HISS run on BaOsF6 (space group No. 148) finished: maximum atom-resolved spin moment = 1.293 Bohr magnetons
r²SCAN run on MgZrPdAg (space group No. 216) finished: unit-cell parameter a = 6.619 Å
BEEF-vdW run on TaRu2Rh (space group P4/mmm), neutral Ta-on-Rh antisite, 32-atom cell, from the pure elements (remark: doubtful: it includes the strain energy of another functional's geometry) finished: energy of formation = 1.2 eV
r²SCAN run on In2CuAu3Sn3 (11-20) surface (space group No. 156), film thickness 9.2 Å finished: ⟨dNN⟩ = 2.740 Å, distance between the top and bottom atomic planes of the slab = 7.316 Å, shortest interatomic distance = 2.655 Å
GGA-PBEsol run on Sc2VO5 (space group I-4), In substituting for V (4-fold site), 1 in 5 finished: substitution energy = 2.7 eV
GAM run on Hf5TiNi4Zn2 (space group I4/mmm) (remark: doubtful: it includes the strain energy of another functional's geometry) finished: E_f = -0.2 eV atom⁻¹
GGA-PBEsol run on SrCa4Au2 (space group P21/m) finished: electronic DOS in a window of about ±0.4 eV centered on the Fermi energy = 0.836 states/eV per atom, polycrystalline shear modulus in the Voigt-Reuss-Hill approximation = 10.70 GPa, Young's modulus (Voigt–Reuss–Hill average) = 28.54 GPa, ν_VRH = 0.334, longitudinal wave velocity of the polycrystalline aggregate = 2.969 km s⁻¹, speed of sound (shear waves, polycrystal) = 1.484 km s⁻¹
PET-OMat-S (machine-learned potential) run on Pd2Cu5 (space group C2/m) finished: bulk modulus B = 153 GPa
GGA-PBEsol run on Mn3Ga4 (space group No. 166), neutral vacancy on the Mn sublattice (VMn) (14-fold site), 28 atoms per supercell finished: mean radial displacement of the defect's first coordination shell (positive outward) = -0.015 Å, largest displacement magnitude among host-lattice atoms = 0.129 Å
r²SCAN run on ScHf5N6 (space group No. 12), C substituting for N (CN) (site 1 of 2), 1 out of 18 finished: electronic DOS in a window of about ±0.4 eV centered on the Fermi energy = 0.270 states/eV per atom
HSE run on In4Al2P5As (space group No. 8), N substituting for P (NP) (site 3 of 5), 1 out of 15 finished: computed largest Eg near the Fermi energy = 1.524 eV, computed electronic gap between occupied and empty levels = 1.524 eV
GGA-PBEsol run on MgLaCuP2 (space group P3m1) finished: θD from elastic constants = 375.0 K